Calculated properties

mackinawite (iron(II) sulfide) (P4/nmm), neutral missing sulfur atom, S-rich regime by r2SCAN+rVV10 -> formation energy before relaxation 4.01 eV, change in net magnetisation 0.0 μ_B
W2FeB2 (P4/mbm), neutral W vacancy, W-rich by r²SCAN -> formation energy before relaxation 2.69 eV, change in net magnetisation 0.0 μ_B
LaY₇O₁₂ (C2/c), neutral missing lanthanum atom, La-rich regime by r²SCAN -> formation energy before relaxation 14.59 eV, change in net magnetisation 1 μ_B
Zn₂TeSe (P-4m2), neutral missing zinc atom, Zn-rich regime by r2SCAN+rVV10 -> formation energy before relaxation 3.08 eV
CaF2-type platinum dialuminide, neutral missing platinum atom, Pt-rich regime by r²SCAN -> formation energy before relaxation 4.08 eV, change in net magnetisation 0.0 μ_B
BiNbO4 (Pnna), neutral Nb vacancy, Nb-rich by r²SCAN -> formation energy before relaxation 19.49 eV, change in net magnetisation 1 μ_B
WC-type ruthenium monoboride, neutral missing boron atom, B-rich regime by r²SCAN -> formation energy before relaxation 1.91 eV, change in net magnetisation 0.0 μ_B
CaCo₂Ge₂ (I4/mmm), neutral missing germanium atom, Ge-rich regime by r²SCAN -> formation energy before relaxation 3.31 eV, change in net magnetisation 4.5 μ_B